Calculated properties

formula & space group & case & theory & remark & surface energy [J/m2] \\
\hline
Ru5Ni3 & P-6m2 & (11-20) surface, 6.6 Å film & GAM & doubtful: it includes the strain energy of another functional's geometry & 2.97 \\
In5N3As2 & R-3m & (11-20) surface, 5.2 Å film & PET-OMat-S (machine-learned potential) & - & 0.54 \\